* H-passivated Si(001)-(2×1) with +1.5% biaxial in-plane strain, neutral C atom on Si's site, 2.44 nm² simulation cell: r2SCAN+rVV10 mean length of the C atom's bonds to the host (in the sixth atomic layer) 2.02 Å, mean length of the C atom's bonds to the host (in the ninth atomic layer) 2.03 Å